Crystal, Symmetry, Case, Functional, Remark, Result
orthorhombic SnGeSi₄, #44, -, r²SCAN, -, hole mass (harmonic mean over directions) 0.158 m_e
SnGe4Te5, Cm, -, GGA-PBEsol, doubtful: the gap is so narrow that the bands may be inverted, hole mass (harmonic mean over directions) 0.069 m_e
CuAlHf2O6, R3, -, BLYP, doubtful, hole mass (harmonic mean over directions) 4.913 m_e
Mg6AsP3, R-3m, -, GGA-PBEsol, -, hole mass (harmonic mean over directions) 0.504 m_e; shear modulus (Hill average) 37.78 GPa; Young's modulus (Hill average) 93.13 GPa; highest zone-centre vibration of the computed cell 377.3 cm⁻¹; Poisson's ratio (Hill average) 0.232; longitudinal speed of sound in a polycrystal 6.746 km/s
trigonal ordered GaTe₀.₅Se₀.₅, #156, -, PBE+D3(BJ), -, hole mass (harmonic mean over directions) 0.178 m_e
triclinic Ge₃CSi₁₆, #1, -, GFN1-xTB (tight binding), -, hole mass (harmonic mean over directions) 0.342 m_e; energy of mixing from GeSi4 and CSi4 in the Cm structure 5.596 meV/atom
2H-WTe₂, #194, "two-dimensional structure, N = 2 layers", MS2, -, hole mass (harmonic mean over directions) 0.400 m_e
MgAl2S4, R-3m, "sheet, 1 layer", r2SCAN+D4, -, hole mass (harmonic mean over directions) 0.670 m_e